Simulation summary

Formula, Case, Theory, Remark, Segregation energy from the same sort of site in bulk NiSi (negative if bound) (most stable site) [eV]
NiSi (MnP-type) (011) twin GB with N interstitials, GB solute coverage = 1.51 atoms nm⁻², r2SCAN meta-GGA, not checked against measurements, -0.25